Computed values

K₃ErBi₂S₆ (potassium erbium bismuth sulfide) in C2/m, No. 12; HSE06 (remark: 4f levels left out); calculated energy band gap 2.81 eV
Tl2CaCdF6 in P4/mmm; HSE06; calculated energy band gap 5.47 eV